DFT results

- Ca3In2O5Se in P4/mmm: r2SCAN effective mass of electrons 0.24 m₀
- Hg3ZnS4 in P-43m, P-43m order: PET-OMat-S (machine-learned potential) average volume per atom 25.1 Å³ per atom
- YCr2AlO6 in R3: HSE06 average volume per atom 10.3 Å³ per atom
- trigonal Al2In in P-3m1, trigonal, (0001) plane strained biaxially by -3%, remaining dimensions unchanged: r2SCAN average nearest-neighbour interatomic distance 2.838 Å, minimum first-shell distance around In 2.919 Å, largest In–ligand distance in the first coordination shell 3.103 Å
- rhombohedral COS in R3m, rhombohedral: DD-r2SCANH computed lowest direct bandgap 8.831 eV
- trigonal TlAg2LiSe2 in P-3m1, trigonal: PBEsol (remark: without LO-TO splitting) highest-frequency Γ mode without LO–TO splitting 211 cm⁻¹
- monoclinic ordered Zr0.5Ti0.5S0.5Se1.5 in Pm, monoclinic, uniaxially strained by +1.5% along [001]: HSE12s computed lowest direct bandgap 0.819 eV
- tetragonal CrTi4N4 in I4/m, tetragonal: rVV10 computed band gap 0.00 eV
- orthorhombic GaZn3Sr4 in Pmm2, orthorhombic: PBEsol bulk modulus B0 28 GPa
- triclinic Pb4H6Cl10Si4 in P-1, triclinic: rVV10 (remark: doubtful) direction-averaged hole mass mh (harmonic mean) 4.507 m₀
- trigonal AlIrSrO6 in P-31c, trigonal: SevenNet-0 (machine-learned potential) elastic modulus C44 30.21 GPa, νH 0.336, polycrystalline longitudinal sound velocity 4.692 km/s, polycrystalline transverse sound velocity 2.332 km/s, ΘD (elastic) 327.1 K
- tetragonal PbPd5Ge in P4/mmm, tetragonal: HSE06 (remark: without LO-TO splitting) highest-frequency Γ mode without LO–TO splitting 237 cm⁻¹
- Ba3NiO4 in R-3c, +2% uniaxial strain along [0001]: PBEsol net spin moment 0.25 μB per atom
- orthorhombic CdGeP2 in Amm2, orthorhombic: LDA DOS within ~0.4 eV of EF 0.258 states/eV per atom
- triclinic C16H12N8Se2 in P-1, triclinic: MACE-MPA-0+D3(BJ) (machine-learned potential) average volume per atom 11.9 Å³ per atom
- tetragonal Na2K2PoSe in P4/nmm, tetragonal: TASK effective mass of electrons 0.31 m₀
- tetragonal VGaCu2S4 in I-4, tetragonal: r2SCAN theoretical density 4.173 g/cm³, average nearest-neighbour interatomic distance 2.295 Å, unit cell dimension a 5.300 Å, cell length c 10.65 Å, mean bond length between the V site and its 4 nearest neighbours 2.316 Å
- trigonal In3N2Sb in P31m, trigonal: PBEsol computed band gap 0.00 eV
- orthorhombic Cu2Fe3Ni3 in Cmmm, orthorhombic: HSE12s (remark: doubtful: the cell isn't fully relaxed) DOS within ~0.2 eV of EF 0.363 states/eV per atom, DOS spin polarization near EF -43.06 %, max. atomic spin moment ms 3.523 μ_B
- OsTl2 in Fddd: PBEsol DOS within ~0.2 eV of EF 0.674 states/eV per atom
- Fe6PtNi in Fm-3m, +0.75% biaxial strain in the (110) plane: PBEsol net spin moment 2.07 μB per atom
- CaRu2BGe2 in P4/mmm: PET-OMAD-S (machine-learned potential) elastic modulus C44 56.23 GPa, νH 0.237, polycrystalline longitudinal sound velocity 6.033 km/s, polycrystalline transverse sound velocity 3.542 km/s, ΘD (elastic) 468.9 K
- tetragonal WHfO4 in I41md, tetragonal: PBEsol average volume per atom 11.8 Å³ per atom
- tetragonal SnSe in I4/m, tetragonal, (001) biaxial strain, ε = +1.6%: LAK computed band gap 1.48 eV; vs expt.: unstrained SnSe (Pnma): band gap = 0.9 eV (indirect)
- tetragonal ordered PbTe0.5Se0.5 in P4mm, tetragonal: PET-MAD-S 1.6 (machine-learned potential) average volume per atom 32.3 Å³ per atom
- cubic Mg6GeO8 in Fm-3m, cubic, (001) plane strained biaxially by +1.6%, remaining dimensions unchanged: r2SCAN ΔE vs. the undeformed cell 5.006 meV/atom, average in-plane stress (tensile positive) 5.384 GPa
- trigonal W3Ti3C4 in P3m1, trigonal: PBEsol formation energy per atom -0.25 eV atom⁻¹
- orthorhombic Co2NbZr2 in Immm, orthorhombic: r2SCAN (remark: without LO-TO splitting) highest-frequency Γ mode without LO–TO splitting 247 cm⁻¹
- TaV3Ir2Co4 in Amm2: SevenNet-0 (machine-learned potential) (remark: doubtful: it relaxed to a cell whose proportions differ from the given one's by over 8%) average volume per atom 13.0 Å³ per atom
- rhombohedral TiSnO3 in R-3c, rhombohedral: TASK direction-averaged hole mass mh (harmonic mean) 0.474 m₀, 50th-percentile optical transition energy 5.763 eV
- RbNaRhF6 in P312: HISS frequency of the lowest Γ-point optical mode (negative values denote imaginary frequencies) -240.9 cm⁻¹
- tetragonal Ga2ZnTi in P4/mmm, tetragonal: r2SCAN elastic modulus C13 64.98 GPa, elastic modulus C33 227.1 GPa, elastic modulus C44 69.49 GPa, νH 0.233, polycrystalline longitudinal sound velocity 5.553 km/s, polycrystalline transverse sound velocity 3.275 km/s